crystal, space group, system, theory, remark, result
"near-interface C dangling bond with three Si back-bonds at SiO2 on both polar faces of 4H-SiC, in model 3", -, "0.9 Å into the 4H-SiC from interface 2, the C face, (000-1), of 4H-SiC against SiO2, Fermi level at the VBM of 4H-SiC, against H2 molecules", DFT-HSE06, one site in one model; not checked against measurements, "defect formation energy from the H-passivated site, charge state +1 2.42 eV; defect formation energy from the H-passivated site, charge state 0 2.19 eV; defect formation energy from the H-passivated site, charge state -1 3.91 eV"
the gas-phase dissociative ionization e⁻ + ZnMe(OMe) → ZnMe + OCH3⁺ (rearranged) + 2 e⁻, -, -, CCSD(T)//ωB97X-D3(BJ), not checked against measurements, thermochemical onset at 0 K 11.04 eV
"TiN(100), initially unterminated, after 2.8 N/nm² were exchanged for 2 O each", -, "reaction N(surface) + 2 H2O(g) → 2 O(surface) + NH3(g) + 1/2 H2(g), 0.71 nm² cell", r2SCAN+rVV10, "not checked against measurements; a rebuilt layer, which a real surface needn't reach", "mean differential reaction energy over the range from zero to this coverage -1.60 eV; incremental reaction energy, averaged from 1.4 per nm² up to this coverage -1.62 eV"
"methylated amorphous SiO2 (a model of SiOCH), with 2.8 Si-CH3 and 1.4 OH per nm²", -, "reaction O-H* + MoCp2H2 → O-MoH(C5H5)2* + H2 (MoCp2H2 = bis(cyclopentadienyl)dihydridomolybdenum), 1.45 nm² cell, gas at 10 Pa", transition-state theory on r2SCAN+rVV10, this method missed its lab check on sticking probabilities; one patch of a glass that a learned potential made; the slab may have a lower form; with estimated vibrations, "Arrhenius activation energy of the reaction from the adsorbed state at 250 °C 1.88 eV; log10 of the attempt frequency for reaction from the adsorbed state in s⁻¹ at 250 °C 12.4; log10 of the surface reaction rate constant relative to the adsorbed state, k in s⁻¹, T = 250 °C -5.8; log k_b (base 10, backward reaction, s⁻¹) at 250 °C -3.5; log10 of the reactive uptake coefficient at 250 °C -15.6"
low-density a-InGaZnO4 (ρ = 5.53 g/cm³), -, "Ga atom (bonded to 5 O at 1.83 to 2.19 Å), defect-free, quenched sample 2", DFT-r2SCAN, such values missed their lab check; a learned potential made the glass, ⁷¹Ga NMR quadrupolar coupling parameter C_Q 25.5 MHz; quadrupolar asymmetry parameter η_Q 0.74
bare α-Al2O3 (0001) substrate, -, "surface O atom (bonded to H and 3 Al; donating an H bond to O; 0.1 Å below the adsorbate-free surface's top heavy atom) beside reacted hexafluoroacetylacetone (enol) (split into C5HF6O2 (on Al) and H (on O)), coverage 0.73 per nm²", r2SCAN+rVV10, other products may be lower, d_O-H 0.97 Å; minimum O–Al bond length 1.83 Å; longest O–Al bond length 2.03 Å; hydrogen-bond distance from the donated H to the O acceptor 2.05 Å
cubic Nb, Im-3m, "freestanding 1.83-nm-thick (100)-oriented thin film, 11 atomic layers, 300 K, current along [001]", DFT-r2SCAN, not checked against measurements, Sharvin conductance per unit width with E_F shifted by -0.2 eV 35.1 G₀/nm; Sharvin conductance per unit width with E_F shifted by -0.1 eV 32.6 G₀/nm; Sharvin conductance per unit width with E_F shifted by +0.1 eV 25.1 G₀/nm; Sharvin conductance per unit width with E_F shifted by +0.2 eV 21.9 G₀/nm
RhOCl + Cl channel of gas-phase RhOCl2 dissociation, -, -, B2GP-PLYP-D3(BJ)//ωB97X-D3(BJ), not checked against measurements, BDE at 0 K 2.98 eV